Computed values

Compound	Space group	Method	Remark	Highest phonon wavenumber at q = 0 (without LO–TO splitting) [cm-1]
PbSrTi2O6	Amm2	MACE-MPA-0 (machine-learned potential)	without LO-TO splitting	709